Computed values

Rh3Ni5 (Cmmm) was studied in DFT (PBEsol), where its unit cell dimension a equals 7.072 Å, its cell parameter along the b axis equals 7.263 Å, its lattice constant c equals 3.626 Å, its ρ_calc equals 10.74 g/cm^3, its mean NN distance equals 2.514 Å and its average bond length from Ni to its 12 closest atoms equals 2.542 Å. When undoped ZnO (wurtzite, P63mc) is measured, the band gap is 3.37 eV. Within mBEEF, a Zr-for-Zn substitution in B1 ZnO (on 1 of 27 sublattice sites) is found to have a computed largest spacing between adjacent energy levels near the Fermi level of 1.532 eV and a computed highest occupied to lowest unoccupied eigenvalue gap of 0.000 eV. A (10-10) film of CoSn (about 10 Å thick, with Pb for the outermost Sn) was studied in BEEF-vdW, where its near-Fermi-level density of states (DOS, window half-width ≈ 0.2 eV) equals 0.987 states/eV per atom, its spin polarization near EF equals -53.68 % and its maximum spin magnetic moment on a single atom equals 1.066 μB. a (112̄0)-oriented AlCrF₆ surface (R3̄) (7.4-Å-thick slab) was studied in PBEsol+DMFT, where its largest paramagnetic-state d-shell local moment at long times equals 2.942 μB and its largest instantaneous d-electron local moment equals 3.017 μB. Sr substituting for Ba (4-fold site) in Ba5Ga2Sb (Fmmm) (1 in 20) was studied in hybrid DFT (HSE06), where its near-Fermi-level density of states (DOS, window half-width ≈ 0.4 eV) equals 0.746 states/eV per atom. Within hybrid DFT (HSE06), MnV5B8 (C2) (remark: doubtful) is found to have a cell volume per atom of 8.4 Å³ per atom. Within vdW-DF-cx, a (112̄0)-oriented Ga₂Ir₂LaSr surface (P3̄m1) (6.4-Å-thick slab) (remark: doubtful: it includes the strain energy of another functional's geometry) is found to have an E_surf of 1.48 J m-2. Within DFT (r2SCAN), Bi substituting for Sn in SnSeTe (Pnma) (1 in 8) is found to have a unit cell dimension a of 16.39 Å, a cell parameter along the b axis of 4.117 Å, a lattice constant c of 5.983 Å, an average of the 6 shortest interatomic distances from the doping site of 3.013 Å and a change in average atomic volume of -0.921 %. Neutral Al on the Cr site in Al₄Cr₂Zr (I4/mmm) (28 atoms per supercell, pure elements as reference) was studied in hybrid DFT (HSE06) (remark: doubtful: it includes the strain energy of another functional's geometry), where its defect formation enthalpy ΔHf equals -0.86 eV. Within DFT (PBEsol), the (10-10) surface of Li2NbF6 (P-31m) (8.6 Å film) is found to have an E_surf of 0.28 J m-2. Within hybrid DFT (HSE06), VInMg₂O₆ (R3) is found to have a computed largest spacing between adjacent energy levels near the Fermi level of 3.242 eV and a computed highest occupied to lowest unoccupied eigenvalue gap of 3.242 eV. A neutral Ba vacancy in Cs2BaThS4 (P2/m) (32-atom cell) was studied in DFT (r2SCAN), where its total spin moment ms of the cell equals 2 μB and its maximum spin magnetic moment on a single atom equals 0.269 μB.